First-principles data

Calculations on a neutral Al-on-Co antisite (AlCo) in intermetallic LaCoAl4 [Pmma] (periodic cell with 24 atoms) with DFT (PBEsol) yield a near-Fermi-level density of states (DOS, window half-width ≈ 0.4 eV) of 0.448 states/eV per atom.